Computed values

Task: estimate the Meep, on r2SCAN with the gap of HSE06 result for LaWB<sub>4</sub> (Pbam).
Answer: wire-grid polarization extinction ratio (PER) at 248 nm 38.6 dB and wire grid polariser transmission at 248 nm 42 %